Calculations on IrS2 (space group Pa-3) with PBEsol yield an average DOS within approximately ±0.4 eV of the Fermi level of 0.668 states/eV per atom.